Calculated properties

IrLa4Ru (#65) was studied in r2SCAN, where its formation energy equals -0.49 eV per atom.
Within r2SCAN, Al4Fe4Ga4Sc (#139) (remark: doubtful) is found to have a formation energy of -0.32 eV per atom.